Computed values

[B2GP-PLYP-D3(BJ)//ωB97X-D3(BJ)] gas-phase dissociation SiMe3(O2CH) → SiMe2(O2CH) + CH3 (remark: not checked against measurements): BDE at 0 K = 3.91 eV
[PBE0-D3(BJ)//ωB97X-D3(BJ)] the gas-phase dissociation Hf(CH2tBu)Cl3 → Hf(CH2tBu)Cl2 + Cl (remark: not checked against measurements): BDE at 0 K = 5.34 eV
[r2SCAN-D4//ωB97X-D3(BJ)] gas-phase dissociation SbH2(NMe2) → SbH2 + NMe2 (remark: not checked against measurements): BDE at 0 K = 1.79 eV
[B2GP-PLYP-D3(BJ)//ωB97X-D3(BJ)] gas-phase dissociation SiHMeCl → SiHCl + CH3 (remark: not checked against measurements): BDE at 0 K = 2.47 eV